Computed values

[r2SCAN] NaCuHfSe3 in P21/m: B_0 = 39 GPa
[r2SCAN] Ta₃In₂C₂ in P6₃/mmc: B_0 = 173 GPa
[r2SCAN] CaSn(BO₃)₂ in R3̄: B_0 = 129 GPa
[r2SCAN] Ti₂TaC₃ in Immm: B_0 = 289 GPa
[r2SCAN] Cu2Ni8Te9 in P4: B_0 = 19 GPa
[r2SCAN] Li₂CuVS₄ in I4̄2m: B_0 = 47 GPa
[r2SCAN] CuMg₃AlS₅ in R3m: B_0 = 80 GPa
[r2SCAN] CsSc₄Se₄S₂ in P2/m: B_0 = 38 GPa